Computed values

Crystal & Symmetry & Case & Functional & On-site force constant (stiffest axis, with all other atoms held) [eV/Å²] & On-site force constant (middle axis, with all other atoms held) [eV/Å²] & On-site force constant (softest axis, with all other atoms held) [eV/Å²] \\
\hline
BN & F-43m & C on B's site next to a vacancy of B, charge -2, Cs symmetry, atom: the defect's C, with 4 N as neighbours & r2SCAN meta-GGA & 47.7 & 37.0 & 28.5 \\